With r2SCAN, we obtain for InAl7As7P (space group Cm, no. 8) a d_min(P–first shell) of 2.386 Å and a maximum first-shell P–neighbour separation r_max of 2.554 Å.